* CrVSe2 [No. 164]: SevenNet-0 (machine-learned potential) (remark: not the ground state) bulk modulus 36 GPa
* 4H-tin diselenide, two-dimensional (2D) nanosheet, 2 layers thick: CHGNet 0.3.0+D3(BJ) (machine-learned potential) cleavage energy 0.4 J/m2
* MoWSe4 [No. 51], two-dimensional (2D) nanosheet, 2 layers thick: PBEsol ionization potential 5.1 eV
* MoWTaP3 [No. 156], neutral Mo vacancy defect (VMo), 24 atoms/cell: LDA density of states within about 0.4 eV of the Fermi level 0.388 states/eV per atom
* GaLiGe [No. 216]: PBEsol Poisson's ratio (Hill average) 0.216, longitudinal speed of sound in a polycrystal 4.756 km/s, transverse speed of sound in a polycrystal 2.862 km/s, elastic Debye temperature 361.1 K
* GaIn2P2As [No. 44], (010) face, film thickness 18.4 Å: vdW-DF-C09 calculated smallest direct gap 0.878 eV
* CaSiGe [No. 160], (11-20) face, film thickness 11.7 Å: r2SCAN density of states within about 0.2 eV of the Fermi level 0.233 states/eV per atom
* NbSb2O3 [No. 123]: MACE-MPA-0 (machine-learned potential) (remark: doubtful: the cell and its end members may not have kept one structure) energy of mixing from NbO and SbO in the Pm-3m structure 180.5 meV/atom
* ZnCdSSe [No. 8], neutral native Zn interstitial (Zn(i)), 36-atom simulation cell, with respect to the elemental phases: PBE formation energy 1.9 eV
* AlSc3N4 [No. 12], neutral Al antisite on the Sc site (AlSc) (site 2 of 2), 32 atoms/cell: PBE mean outward shift of the defect site's first shell of neighbours -0.078 Å, largest shift of a host atom 0.123 Å
* PtHfSSe3 [No. 8]: HSEsol calculated smallest direct gap 1.506 eV
* TiNbO4 [Cmmm], (100) surface, 6.6 Å film: PBEsol work function 4.7 eV
* ZrHfAl4C5 [No. 160], neutral C vacancy defect (VC) (site 5 of 5), 33-atom simulation cell, with respect to the elemental phases: LDA formation energy 0.3 eV
* Li3Sb (lithium antimonide) [No. 221], neutral Li vacancy defect (VLi) (site 2 of 2), 32 atoms/cell: revTPSS density of states within about 0.4 eV of the Fermi level 0.402 states/eV per atom
* K4ZnP2 [R-3m], (11-20) surface, 14.2 Å film: PBE calculated smallest direct gap 0.457 eV
* NiPt4W2Si5 [No. 6]: PBEsol formation energy -0.5 eV/atom
* HfTaC2 [P4/mmm]: r2SCAN lattice constant a 3.213 Å, lattice constant c 4.537 Å
* Al2YLaO6 [No. 155], neutral Y antisite on the Al site (YAl), 40-atom simulation cell, with respect to the elemental phases: PET-OMat-S+D3(BJ) (machine-learned potential) formation energy 1.4 eV
* Sn2Ge3Si3 [No. 156], Bi atom occupying a Sn lattice site (BiSn) (next to 1 Ge and 3 Si), 1-in-8 replacement: LDA calculated gap between filled and empty levels 0.000 eV
* La2SO6 [No. 15], (001) face, film thickness 12.1 Å: PBE ionization potential 4.9 eV
* θ-aluminum oxide [No. 12], (100) face, film thickness 22.9 Å: PBE ionization potential 6.8 eV
* 4H-tin disulfide, two-dimensional (2D) nanosheet, 4 layers thick: GLLB-SC calculated smallest direct gap 2.628 eV [observed: bulk SnS2 (CdI2 type (C6), P-3m1): smallest direct gap = 2.88 eV (direct transition, optical absorption)]
* CdZnS2 [R3m], (11-20) surface, 7.9 Å film: PBEsol electron affinity 4.1 eV
* SnPb4Se5 [No. 166], (11-20) face, film thickness 6.6 Å: r2SCAN (remark: doubtful: it includes the strain energy of another functional's geometry) surface energy 0.5 J/m2
* Cd5S2SeTe2 [No. 8], neutral Te vacancy defect (VTe) (site 1 of 2), 30 atoms/cell: LDA calculated gap between filled and empty levels 0.153 eV
* W3NbTe8 [No. 6]: PBE+D3(BJ) density of states within about 0.4 eV of the Fermi level 0.306 states/eV per atom
* Zr6CN5 [No. 65], (010) face, film thickness 13.7 Å: MACE-MPA-0 (machine-learned potential) surface energy 1.4 J/m2
* AlPO4 [I-4], Ge substituting for P, 1 in 5: PBEsol lattice constant a 5.125 Å, lattice constant c 7.551 Å, mean distance from the doped site to its 4 nearest neighbours 1.737 Å, change in volume per atom 4.760 %
* Al2CuNi [No. 123], (110) face, film thickness 8.3 Å: LDA density of states within about 0.2 eV of the Fermi level 0.371 states/eV per atom
* W3S4Se2 [No. 8], two-dimensional (2D) nanosheet, 2 layers thick: optB88-vdW calculated smallest direct gap 1.286 eV
* WMoSi4, (100) film, about 8 Å thick ({001} on the underlying tetragonal axes), with As for the outermost Si: optB86b-vdW work function 4.9 eV
* CdHfO3 (cadmium hafnate) [No. 161], neutral Cd vacancy defect (VCd), 70-atom simulation cell, with respect to the elemental phases: PBEsol formation energy 5.0 eV